Computed values

Ta2W2Se6TeS (Cm) was studied in HSE06+D3(BJ), where its density of states within about 0.4 eV of the Fermi level equals 0.278 states/eV per atom.
Nb6Cu3Ag (Amm2) (-2.25% biaxial strain in the (010) plane, other dimensions held) was studied in SG4, where its density of states within about 0.2 eV of the Fermi level equals 0.590 states/eV per atom.
Within r2SCAN+SOC, CaPdAuAg (I4̄m2) is found to have a volume of 18.6 Å³/atom.
Within DFT-HSE06, Ti₂GaS (R3m) is found to have a volume of 15.9 Å³/atom.